Formula; Symmetry; System; Functional; Remark; Result
NbVP; Pnma, #62; dilute Mn solute; r2SCAN; "it replaces V; with a chemical potential of -0.76 eV for the replaced atom"; heat of solution from its element -0.23 eV
1T-VS₂; -; dilute O-for-S substitution (O_S); r2SCAN+rVV10; with a chemical potential of -0.06 eV for the replaced atom; heat of solution from its element -2.03 eV
C14 TaFe₂; -; dilute In solute; r2SCAN; "it replaces Ta; with a chemical potential of -0.25 eV for the replaced atom"; heat of solution from its element 0.21 eV
Ti₂GeSi; P2₁/m, #11; dilute Bi solute; r2SCAN; "it replaces Ge; with a chemical potential of 0.0 eV for the replaced atom"; heat of solution from its element 2.53 eV
Cu2HgSnS4; I-42m; dilute Zr solute; r2SCAN; "it replaces Sn; with a chemical potential of -0.51 eV for the replaced atom"; heat of solution from its element -3.52 eV
graphite (C); P6₃/mmc, #194; dilute Cr solute; r2SCAN+rVV10; it replaces C; "heat of solution from its element 4.75 eV; heat of solution at saturation 4.82 eV; change of volume 4.7 Å³ per solute atom; solute moment 1.8 μB"
black P; Cmce; dilute Ge solute; r2SCAN+rVV10; it replaces P; "heat of solution from its element 0.61 eV; heat of solution at saturation 0.65 eV; change of volume 1.8 Å³ per solute atom"
stannite Cu₂HgSnSe₄; I-42m, #121; dilute N-for-Se substitution (N_Se); r2SCAN; with a chemical potential of -0.53 eV for the replaced atom; heat of solution from its element 1.98 eV
Ti₂In₅; P4/mbm, #127; dilute Fe solute; r2SCAN; "it replaces In; with a chemical potential of -0.24 eV for the replaced atom"; heat of solution from its element 0.50 eV
Mg₂Pt; I4/mcm, #140; dilute Mo solute; r2SCAN; "it replaces Mg; with a chemical potential of -0.34 eV for the replaced atom"; heat of solution from its element 2.22 eV
Sc₅S₆; C2/m, #12; dilute Rh solute; r2SCAN; "it replaces S; with a chemical potential of -3.11 eV for the replaced atom"; heat of solution from its element 0.52 eV
C49 ZrSi₂; -; dilute S solute; r2SCAN; "it replaces Si; with a chemical potential of -0.01 eV for the replaced atom"; heat of solution from its element 0.19 eV
beta-Sn; -; dilute Ir solute; r2SCAN; it replaces Sn; "heat of solution from its element 0.15 eV; change of volume -14.3 Å³ per solute atom"
CsCl-type MnNi; -; dilute Ba solute; r2SCAN; "it replaces Mn; with a chemical potential of -0.47 eV for the replaced atom"; heat of solution from its element 4.51 eV
L10 NiPt; P4/mmm; dilute Pd solute; r2SCAN; "it replaces Pt; with a chemical potential of -0.22 eV for the replaced atom"; heat of solution from its element 0.06 eV
WGe₂; I4/mmm, #139; dilute La solute; r2SCAN; "it replaces W; with a chemical potential of 0.0 eV for the replaced atom"; heat of solution from its element 2.47 eV
Fe2CoGe; F-43m; dilute Ru solute; r2SCAN; "it replaces Fe; with a chemical potential of -0.1 eV for the replaced atom"; heat of solution from its element -0.51 eV
Ti7VN8; Fm-3m; dilute Te solute; r2SCAN; "it replaces Ti; with a chemical potential of -2.86 eV for the replaced atom"; heat of solution from its element 7.12 eV
TiS; P-6m2, #187; dilute Al solute; r2SCAN; "it replaces Ti; with a chemical potential of -1.56 eV for the replaced atom"; heat of solution from its element 1.34 eV
TaW₇; P4/mmm, #123; dilute Ga solute; r2SCAN; "it replaces W; with a chemical potential of 0.0 eV for the replaced atom"; heat of solution from its element 0.84 eV
Nb3Al2C; P4132; dilute Si solute; r2SCAN; "it replaces Al; with a chemical potential of -0.69 eV for the replaced atom"; heat of solution from its element -0.50 eV
Nb₃B₃C; Cmcm, #63; dilute Si solute; r2SCAN; "it replaces B; with a chemical potential of -0.56 eV for the replaced atom"; heat of solution from its element 0.91 eV
eta-Mo₃Fe₃N; -; dilute Si solute; r2SCAN; "it replaces Fe; with a chemical potential of 0.0 eV for the replaced atom"; heat of solution from its element -1.88 eV
Cr₅Ge₃; I4/mcm, #140; dilute P solute; r2SCAN; "it replaces Ge; with a chemical potential of -0.03 eV for the replaced atom"; heat of solution from its element -0.73 eV
ScZrMo₄; F-43m, #216; dilute Ba solute; r2SCAN; "it replaces Zr; with a chemical potential of -0.4 eV for the replaced atom"; heat of solution from its element 4.14 eV
hexagonal VSi₂; -; dilute P solute; r2SCAN; "it replaces Si; with a chemical potential of -0.29 eV for the replaced atom"; heat of solution from its element -0.40 eV
LaNiSn; Pnma, #62; dilute Mn solute; r2SCAN; "it replaces Ni; with a chemical potential of -0.09 eV for the replaced atom"; heat of solution from its element 0.43 eV
FePd₂Se₂; Ibam, #72; dilute Mn solute; r2SCAN; "it replaces Pd; with a chemical potential of -0.15 eV for the replaced atom"; heat of solution from its element -0.81 eV
Ta₂Si; I4/mcm, #140; dilute Au solute; r2SCAN; "it replaces Si; with a chemical potential of -1.64 eV for the replaced atom"; heat of solution from its element 0.54 eV
Ti2AlO; P63/mmc; dilute S solute; r2SCAN; "it replaces O; with a chemical potential of -5.28 eV for the replaced atom"; heat of solution from its element -1.27 eV
Pt₂Si; I4/mmm, #139; dilute Mo solute; r2SCAN; "it replaces Pt; with a chemical potential of -0.92 eV for the replaced atom"; heat of solution from its element 0.71 eV
ZrMn6Ge6; P6/mmm; dilute Ga solute; r2SCAN; "it replaces Ge; with a chemical potential of 0.0 eV for the replaced atom"; heat of solution from its element -0.13 eV